Computed values

La4Si2Sb (I-42d), Ge replacing Si, 1 in 8 by TM => density of electronic states g(E) within roughly 0.4 eV on either side of the Fermi level 0.721 states/eV per atom
GeSe2 (I-42d), C replacing Ge, 1 in 10 by r2SCAN => ΔE_sub 3.31 eV
YAlSi (P31m) by HSE06 => density of electronic states g(E) within roughly 0.4 eV on either side of the Fermi level 0.323 states/eV per atom
MgLa2SiO6(100) surface (I4/m), 10.7 Å film by r2SCAN => calculated band-gap energy 4.09 eV
Sc5ZrRh6 (C2/m) by HSE06 => density of electronic states g(E) within roughly 0.4 eV on either side of the Fermi level 0.382 states/eV per atom
YAgS2, (001) film, about 12 Å thick (on the ordered crystal's own axes), with Te for the outermost S by HISS => conduction band minimum below the vacuum level 3.62 eV
CaCu5-type SrPt5 by LDA => density of electronic states g(E) within roughly 0.4 eV on either side of the Fermi level 0.713 states/eV per atom
FePd2Au (P4/mmm), (110) surface, 3.9 Å film by rMS-RPBEl (remark: doubtful: it includes the strain energy of another functional's geometry) => surface energy γ 1.53 J/m^2
MnFe2Pt(100) surface (I4/mmm), 7.2 Å film by PBEsol (remark: not the ground state) => average nearest-neighbor distance 2.473 Å, separation of the film's two opposite outermost atomic planes 5.544 Å, shortest interatomic distance d_min 2.422 Å
LaPdGeN (P4/nmm), (100) surface, 5.9 Å film by EV93 => density of electronic states g(E) within roughly 0.2 eV on either side of the Fermi level 0.470 states/eV per atom
CoB (Cmcm) by optPBE-vdW => density of electronic states g(E) within roughly 0.4 eV on either side of the Fermi level 0.498 states/eV per atom
La2PdCu3 (Fmmm), neutral Pd on the La site (next to 8 Cu and 4 Pd), 36-atom cell by r2SCAN => density of electronic states g(E) within roughly 0.4 eV on either side of the Fermi level 0.557 states/eV per atom
SrFeO2Cl (C2/m) by LDA (remark: not the ground state) => density of electronic states g(E) within roughly 0.2 eV on either side of the Fermi level 0.548 states/eV per atom, spin polarisation near the Fermi level -31.42 %, maximum site-projected spin moment 3.603 Bohr magnetons
Sc2HfRh9 (P4/mmm), Lu substituting for Sc, 1 in 8 by r²SCAN+SOC (remark: doubtful: it includes the strain energy of another functional's geometry) => ΔE_sub 0.27 eV
orthorhombic BaSi2, Zn replacing Si (site 1 of 3), 1 in 32 by r²SCAN+rVV10 => ΔE_sub 1.28 eV
HgSe (Pnma), neutral Hg self-interstitial, 32-atom cell by r²SCAN+D3(BJ) => maximum host-atom displacement 1.524 Å
AgIn5(110) surface (P4/mmm), 9.2 Å film by HSE06 (remark: doubtful: it includes the strain energy of another functional's geometry) => surface energy γ 0.43 J/m^2
InGa4AsSb4(010) surface (Cm), 4.3 Å film by r2SCAN => conduction band minimum below the vacuum level 3.78 eV
MgSc5Ir4(101) surface (P4/mmm), 12.3 Å film by r²SCAN+SOC => work function 3.72 eV
Ba2AuTe2F2 (P-4m2), Sb replacing Te, 1 in 8 by optB88-vdW => density of electronic states g(E) within roughly 0.4 eV on either side of the Fermi level 0.411 states/eV per atom
CsRb2LaF6(010) surface (C2/m), 7.0 Å film by HSE06 => calculated band-gap energy 6.83 eV
Cs2PbZn2S4 (C2/m), (010) surface, 6.1 Å film by HSE06 => VBM depth below vacuum 3.53 eV
Ti4AuSbN2 (P-6m2), neutral N vacancy, 32-atom cell, from the pure elements by r2SCAN => energy of formation 4.02 eV
TiCo2Ga (Fm-3m), Nb replacing Ti, 1 in 8 by PBEsol => ΔE_sub 0.89 eV